Computed values

When cubic Cu3BiO4 (Pm-3n) is calculated with r2SCAN+U, the average atomic basin volume of bismuth from Bader analysis is 15.6 Å3, the average atomic basin volume of copper from Bader analysis is 11.0 Å3 and the average atomic basin volume of oxygen from Bader analysis is 11.1 Å3.
We ran r²SCAN on Rb2Bi(IO3)5 (Aem2) and found that its average atomic basin volume of rubidium from Bader analysis is 26.3 Å3, its average atomic basin volume of bismuth from Bader analysis is 16.9 Å3, its average atomic basin volume of iodine from Bader analysis is 16.7 Å3 and its average atomic basin volume of oxygen from Bader analysis is 16.6 Å3.
When monoclinic C13H23BrO (P2_1) is calculated with r2SCAN+rVV10, the average atomic basin volume of carbon from Bader analysis is 7.8 Å3, the average atomic basin volume of hydrogen from Bader analysis is 6.7 Å3, the average atomic basin volume of oxygen from Bader analysis is 15.5 Å3 and the average atomic basin volume of bromine from Bader analysis is 34.8 Å3.
We ran r²SCAN on tetragonal AlZn2Hf2 (P4/mbm) and found that its average atomic basin volume of hafnium from Bader analysis is 16.2 Å3, its average atomic basin volume of zinc from Bader analysis is 20.4 Å3 and its average atomic basin volume of aluminum from Bader analysis is 14.4 Å3.
When monoclinic Sc6PS5 (C2/m) is calculated with r²SCAN, the average atomic basin volume of scandium from Bader analysis is 10.7 Å3, the average atomic basin volume of phosphorus from Bader analysis is 26.2 Å3 and the average atomic basin volume of sulfur from Bader analysis is 24.9 Å3.
We ran r²SCAN on ScHfAl (I4mm) and found that its average atomic basin volume of scandium from Bader analysis is 13.1 Å3, its average atomic basin volume of hafnium from Bader analysis is 24.0 Å3 and its average atomic basin volume of aluminum from Bader analysis is 24.3 Å3.
When Rh5Zn4Ge (P4/mmm) is calculated with r²SCAN, the average atomic basin volume of rhodium from Bader analysis is 16.0 Å3, the average atomic basin volume of zinc from Bader analysis is 10.5 Å3 and the average atomic basin volume of germanium from Bader analysis is 11.6 Å3.
We ran r²SCAN on tetragonal BiAlPd2Zr2 (I-42d) and found that its average atomic basin volume of zirconium from Bader analysis is 15.8 Å3, its average atomic basin volume of palladium from Bader analysis is 27.1 Å3, its average atomic basin volume of aluminum from Bader analysis is 12.7 Å3 and its average atomic basin volume of bismuth from Bader analysis is 29.0 Å3.
We ran r²SCAN on tetragonal Au2LaSi2 (I4/mmm) and found that its average atomic basin volume of lanthanum from Bader analysis is 21.2 Å3, its average atomic basin volume of gold from Bader analysis is 22.1 Å3 and its average atomic basin volume of silicon from Bader analysis is 16.3 Å3.
We ran r²SCAN on triclinic Ba3SrC8O16 (P1) and found that its average atomic basin volume of barium from Bader analysis is 24.9 Å3, its average atomic basin volume of strontium from Bader analysis is 17.4 Å3, its average atomic basin volume of carbon from Bader analysis is 5.3 Å3 and its average atomic basin volume of oxygen from Bader analysis is 17.2 Å3.
When NiCu5Au6 (Immm) is calculated with r²SCAN, the average atomic basin volume of nickel from Bader analysis is 11.0 Å3, the average atomic basin volume of copper from Bader analysis is 10.9 Å3 and the average atomic basin volume of gold from Bader analysis is 17.9 Å3.
When Y6Co2Au (Immm) is calculated with r²SCAN, the average atomic basin volume of yttrium from Bader analysis is 21.2 Å3, the average atomic basin volume of cobalt from Bader analysis is 26.1 Å3 and the average atomic basin volume of gold from Bader analysis is 42.2 Å3.
When orthorhombic CN (Pnnm) is calculated with r²SCAN, the average atomic basin volume of carbon from Bader analysis is 3.8 Å3 and the average atomic basin volume of nitrogen from Bader analysis is 8.5 Å3.
When Zr5Al3P (P63/mcm) is calculated with r²SCAN, the average atomic basin volume of zirconium from Bader analysis is 17.1 Å3, the average atomic basin volume of aluminum from Bader analysis is 24.5 Å3 and the average atomic basin volume of phosphorus from Bader analysis is 20.2 Å3.
We ran r²SCAN on cubic SnAuHf6 (Pm-3) and found that its average atomic basin volume of hafnium from Bader analysis is 18.3 Å3, its average atomic basin volume of gold from Bader analysis is 28.6 Å3 and its average atomic basin volume of tin from Bader analysis is 27.9 Å3.
We ran r²SCAN on monoclinic Sn2Au2PtSb2 (C2/m) and found that its average atomic basin volume of platinum from Bader analysis is 22.5 Å3, its average atomic basin volume of gold from Bader analysis is 24.1 Å3, its average atomic basin volume of tin from Bader analysis is 21.4 Å3 and its average atomic basin volume of antimony from Bader analysis is 24.9 Å3.